Computed values

| formula | case | method | remark | result |
|---|---|---|---|---|
| Re/AlN(101̄0) (single adatom, bare surface) | - | transition-state theory on PBEsol with r2SCAN+rVV10's prefactor | the same calculation in r2SCAN+rVV10 missed its lab check on barriers; assumes that the spin changes freely along the path; functionals disagree on its spin | per-path rate constant for hopping in the direction with the second-lowest barrier at 25 °C 2.3e-24 s⁻¹; per-path rate constant for hopping in the direction with the second-lowest barrier at 100 °C 6.2e-17 s⁻¹; per-path rate constant for hopping in the direction with the second-lowest barrier at 250 °C 1.8e-08 s⁻¹; per-path rate constant for hopping in the direction with the second-lowest barrier at 400 °C 0.00090 s⁻¹ |
| Pt(MeCp)Me3 adsorbed on fluorinated rutile SnO2(110), with 4.7 terminal F and 4.7 bridging F per nm² | coverage 0.78 per nm², intact | rev-vdW-DF2//r2SCAN+rVV10 | not checked against measurements; the gap nearly closes, so it's sensitive to the cell and method; depends on the slab's thickness | E_ad (negative values indicate attraction to the surface) -1.40 eV |
| 4H-SiC | point defect Cl_{C}, 4H polytype, hexagonal (h) C site, charge -1, no free-carrier scattering, 1e20 defects/cm³ | PBEsol (partly with r2SCAN force constants) + T-matrix and Boltzmann transport | the same calculation in r2SCAN missed its lab check on dopants that give free carriers; from a small supercell, whose images affect the defect strongly | mean phonon-defect scattering rate τ⁻¹ at 2 THz from the mass perturbation V_M alone 0.060 ns⁻¹; mean phonon-defect scattering rate τ⁻¹ at 3 THz from the mass perturbation V_M alone 0.33 ns⁻¹; mean phonon-defect scattering rate τ⁻¹ at 4 THz from the mass perturbation V_M alone 1.2 ns⁻¹; mean phonon-defect scattering rate τ⁻¹ at 6 THz from the mass perturbation V_M alone 11 ns⁻¹; mean phonon-defect scattering rate τ⁻¹ at 8 THz from the mass perturbation V_M alone 48 ns⁻¹; mean phonon-defect scattering rate τ⁻¹ at 12 THz from the mass perturbation V_M alone 21 ns⁻¹ |
| excess Mo atom in non-crystalline MgSiO₃ | charge +1, mean over cells' lowest sites | r²SCAN | this method missed its lab check; a learned potential made the glass | d_min(Mo–X), X = any neighbouring atom 2.14 Å |